First-principles data

MgNi5, (010) film, about 11 Å thick
functional: mBEEF
remark: doubtful
work function φ: 4.59 eV

TiGe (space group Cmcm), (001) surface, 16.5 Å film
functional: vdW-DF2
calculated bandgap: 0.00 eV

Cu₈Ti₇W (space group Amm2), neutral Ti vacancy (site 2 of 5), 32-atom cell, from the pure elements
functional: r2SCAN+SOC
remark: doubtful: it includes the strain energy of another functional's geometry
E_f: 3.26 eV

NbTaTi₃ (space group C2/m), (110) facet, 12.8 Å film
functional: HISS
remark: doubtful: it includes the strain energy of another functional's geometry
specific surface energy: 2.41 J/m2